Computed values

| crystal | symmetry | case | functional | remark | result |
|---|---|---|---|---|---|
| monoclinic hafnium dioxide | No. 14 | As substitutional on O (As_O), at the O site with 4 Hf neighbors (average distance 2.20 Å), spin moment 0 μB in the +5 charge state and 1 μB in the +4 charge state, with the +5 charge state in a metastable structure | HSE06 hybrid DFT | it has rearranged away from the named sites; one charge is never the lowest (negative U); an unsure charge correction; other motions may carry the capture; such barriers missed their lab check, and real ones can be far lower | electron capture barrier from Marcus theory (initial charge state +5) 0.44 eV |
| Ga-substituted polar orthorhombic Hf0.5Zr0.5O2 with Ga on 6.25% of cation sites and 1.56% of the O sites vacant to compensate it | - | stress-free, single Hf15Zr15Ga2O63 special quasirandom structure, collective polarization reversal through the nonpolar tetragonal intermediate | HSE06 on r2SCAN+rVV10 geometries | the tetragonal structure is distorted | calculated band gap (at the transition state) 5.19 eV |
| nickel monoaluminide (NiAl) | No. 221 | Pd substitutional on Al (Pd_Al) | r2SCAN meta-GGA | not checked against measurements | solution energy of Pd relative to bulk Pd and bulk Al 1.01 eV |
| Al2O3/In0.5Ga0.5As(001) stack (cation-terminated substrate) | - | model's 20 Ga atoms bonded to four As in the In0.5Ga0.5As in a stack | PBEsol on HSE06 geometries | atoms' shifts narrowly missed their lab check; one small model of the interface; the alloy is an ordered stand-in | mean Ga 2p chemical shift (initial state) from the average binding energy in the bulk-like In0.5Ga0.5As region 0.00 eV; lower end of the range of initial-state Ga 2p binding energy shifts from the average line inside the In0.5Ga0.5As -0.09 eV; max. initial-state Ga 2p CLS (vs. In0.5Ga0.5As-interior average) 0.07 eV |
| the product complex of the gas-phase ligand exchange Rh(Me-amd)(CO)2 + AlH3 → RhH(CO)2 + AlH2(Me-amd) | - | singlet; Me-amd: N,N'-dimethylacetamidinate | ωB97M-V//ωB97X-D3(BJ) | not checked against measurements | enthalpy change from the free reactants at 298 K -252.0 kJ mol⁻¹ |
| ruthenium metal (Ru) | No. 194 | compressed along the [0001] axis, cell otherwise free to relax | RPBE | not checked against measurements | ideal compressive strength σc (first local maximum in true stress) 66.0 GPa; compressive engineering strain at peak stress 14 % |
| SiI2OH(a) → SiI2(a) + OH(a) on the (110) face of CsCl-prototype RuSi terminated by both Ru and Si | - | - | rev-vdW-DF2 | this method missed its lab check | barrier height from the adsorbed reactant to the transition state 1.24 eV |
| 3C polytype of SiC (F-43m) in which gallium substitutes for 1.56% of the silicon atoms (7.6×10²⁰ dopants per cm³) | - | ordered neutral dopants, r2SCAN lattice parameters of the pristine host, site symmetry -43m | r2SCAN meta-GGA | not checked against measurements | average bond length around Ga 1.997 Å; Ga offset from the regular lattice position 0.00 Å; average nearest-neighbor distance of the replaced atom in the undoped crystal 1.887 Å |
| β-Si3N4(0001) with surface group densities of 6.0 nm⁻² (OH) and 6.0 nm⁻² (NH) | - | reaction O-H* + Ru(EtCp)2 → O-Ru(EtCp)* + EtCpH (Ru(EtCp)2 = bis(ethylcyclopentadienyl)ruthenium), in-plane cell area 1.50 nm² | r2SCAN+rVV10 | the slab has a lower form | Ru–O bond length of the newly formed bond in the product 1.94 Å |
| non-crystalline InGaZnO4 | - | Ga atom (bonded to 4 O; to 5 O without the defect; 2.51 Å from the defect) at an O vacancy (charge 0; the missing O was bonded to 3 In and 1 Ga; nearest metals In at 1.5 Å, In at 2.1 Å, Ga at 2.5 Å, In at 2.8 Å and Ga at 3.5 Å) | HSE06 on r2SCAN geometries | such values missed their lab check; a learned potential made the glass | C_Q (e²qQ/h) of ⁷¹Ga 10.1 MHz |
| SnF4(001) surface | - | reaction Sn(py)2* + 4 F* → Sn vacancy + SnF4(py)2(g) (py = pyridine) at a top Sn atom (originally bonded to 6 F), 1.65 nm² slab cell | rev-vdW-DF2//r2SCAN+rVV10 | not checked against measurements; a state may be metastable | energy change on desorption of the etch product 3.50 eV |
| a shorted capacitor of tetragonal (P4mm) PbTiO3 (001) between Pt(001) electrodes | - | 17 cation planes thick, ending in PbO, fcc Pt strained to fit the film, abrupt single-domain model, with La in place of all the outermost cations at its top interface, polarized toward the top interface | r2SCAN+rVV10 | the same calculation in HSE06 missed its lab check; carriers spilled into the film in r2SCAN+rVV10, so barriers and fields reflect a pinned band edge, not the interface | EC − EF at the interface that the polarisation points away from 1.10 eV; n-type Schottky barrier with polarisation pointing towards the interface -0.42 eV; hole Schottky barrier height with polarization pointing away from the interface 0.86 eV; hole barrier height for polarization directed toward the interface 2.38 eV |
| the gas-phase dissociative electron attachment e⁻ + SeMe(SMe) → Se(SMe) + CH3⁻ | - | - | r2SCAN-D4//ωB97X-D3(BJ) | not checked against measurements | minimum energy thermochemically required for the reaction at 0 K 2.16 eV |
| ordered Hf0.5Zr0.5O2 | No. 7 | La substitutional on Zr (La_Zr), polar orthorhombic phase, Hf and Zr in alternate (001) planes, charge 0, spin 1/2, about C1 symmetry, nucleus: O with 1 Hf at 2.08 Å, 1 O at 2.08 Å, 1 Zr at 2.12 Å and 1 La at 2.32 Å, with the most spin | r2SCAN on HSE06 geometries | a lower, rearranged state exists | ¹⁷O quadrupole coupling constant -8.10 MHz; net spin within the atom's Voronoi cell 0.493 electrons |
| pair of neutral K and Fe atoms in vacuum | - | zero of energy at infinitely separated atoms, lowest electronic state obtained | scalar-relativistic MP2 | not checked against measurements | pair interaction energy at an interatomic distance of 1.1 Å 40.89 eV; pair interaction energy at an interatomic distance of 1.6 Å 4.959 eV; pair interaction energy at an interatomic distance of 1.8 Å 2.328 eV; pair interaction energy at an interatomic distance of 2 Å 1.110 eV; pair interaction energy at an interatomic distance of 2.2 Å 0.310 eV; pair interaction energy at an interatomic distance of 2.4 Å -0.165 eV |
| oxygen vacancy with incorporated fluorine near the interface between amorphous HfO2 and the amorphous In3GaZn2O8 beneath it | - | 0.5 Å from interface 2 on the amorphous In3GaZn2O8 side | r2SCAN meta-GGA | one site in one model; the defect moves or rebonds away from this site; a lower structure may be missing; not checked against measurements | F binding energy relative to interstitial F 5.4 Å into a-In3GaZn2O8, positive if bound, EF at the VBM of a-In3GaZn2O8 0.53 eV; E_bind (> 0 if bound) relative to interstitial F 5.4 Å into amorphous In3GaZn2O8, EF at mid-gap (a-In3GaZn2O8) 1.34 eV; fluorine binding energy with respect to interstitial F 5.4 Å into amorphous In3GaZn2O8 (positive = bound), Fermi level at the conduction-band minimum of amorphous In3GaZn2O8 1.34 eV |
| short-circuited Al(111)/Pca2_1-ZrO2(001)/Al(111) heterostructure | - | single-domain slab with 8 cation planes, fcc aluminum strained to fit it, atomically abrupt interfaces, polarization measured from the cubic fluorite structure | PBEsol in Quantum ESPRESSO on r2SCAN+rVV10 geometries | the same calculation in HSE06 missed its lab check; the electrode is strained by up to 6.5% | EC − EF at the interface that the polarisation points away from 1.16 eV; n-type Schottky barrier with polarisation pointing towards the interface 1.23 eV; hole Schottky barrier height with polarization pointing away from the interface 2.66 eV; hole barrier height for polarization directed toward the interface 2.59 eV |
| clean (100) face of silicon with p(2×2)-ordered buckled dimers | - | band of the antisymmetric deformation of CH3 bonded to N (mixed with the antisymmetric deformation of CH3 bonded to C; scissor of CH2 bonded to C and N; 10 modes per cell) at the reacting site after the step Hf(NEtMe)4 → Hf(NEtMe)3* + NEtMe*, 1.2 nm² per periodic cell | r2SCAN+rVV10 | the product may have lower forms | intensity-weighted mean harmonic frequency 1460 cm-1; harmonic frequency of the deuterated isotopologue (D replacing H) 1048 cm-1 |
| pristine (100) surface of TiN | - | reaction [C4H9S]* + WCl5 → Cl* + [C4H9S]WCl4 at a full inhibitor layer of butanethiol (bound by BuSH → C4H9S* + ½ H2; 5.6 per nm²), less one molecule per cell,, in-plane cell area 1.78 nm² | r2SCAN+rVV10 | not checked against measurements; from a constrained structure, not a true saddle; the reference layer relaxed to a lower form; the top may be a constrained point on the way into the layer | transition-state energy referenced to the reactants at infinite separation -0.01 eV |
| pair of neutral Ru and Pd atoms in vacuum | - | lowest state found, head-on (180° c.m. scattering), c.m. energies | scalar-relativistic Hartree-Fock | not checked against measurements | minimum approach distance at an energy of 1 eV 2.138 Å; minimum approach distance at an energy of 3 eV 1.940 Å; minimum approach distance at an energy of 10 eV 1.689 Å; minimum approach distance at an energy of 30 eV 1.423 Å; minimum approach distance at an energy of 100 eV 1.144 Å; minimum approach distance at an energy of 300 eV 0.917 Å |
| gaseous TaFCl2 | - | name: dichlorofluorotantalum | r2SCAN-D4//ωB97X-D3(BJ) | a ground state's spin is unsure | electronic energy of the triplet state with respect to the singlet state 0.06 eV |
| the aqueous reaction H2O + SiH(OH)(SiH3)(OSiH3) → Si(OH)2(SiH3)(OSiH3) + H2 | - | undissociated molecules at 1 mol/L in pure water, no explicit solvent | PBE0-D3(BJ)/SMD//B3LYP-D4 | checked against only a few measurements | G(products) − G(reactants) at 25 °C -83.9 kJ mol⁻¹ |
| rock-salt lanthanum monobismuthide | - | r2SCAN-relaxed structure | LAK + Boltzmann transport with a constant mean free path | not checked against measurements; without dispersion, so weakly bound layers or chains may lie too far apart; its Fermi surface is small, so slight doping could change this greatly | transverse Lorentz-force magnetoresistance Δρ/ρ (mean over three axes, B × MFP = 100 T nm) 4.8 %; transverse Lorentz-force magnetoresistance Δρ/ρ (mean over three axes, B × MFP = 1000 T nm) 180 %; orbital contribution to the longitudinal magnetoresistance at Bλ = 100 T nm, averaged over x, y and z 0.47 %; orbital contribution to the longitudinal magnetoresistance at Bλ = 1000 T nm, averaged over x, y and z 3.0 % |
| polar orthorhombic (Pca21) Hf0.5Zr0.5O2 with Al on 3.12% of the cation sites and F on 1.56% of the anion sites | - | unstressed, one Zr16Hf15AlO63F SQS, uniform polarization inversion, SA-type oxygen displacement across the cation planes, Pbcm structure on the path | DFT-LDA | the same calculation in r2SCAN+rVV10 missed its lab check; real films switch at far lower fields | intrinsic coercive field from the maximum slope of the switching path, forward 14.0 MV/cm; intrinsic coercive field from the maximum slope of the switching path, backward 13.9 MV/cm |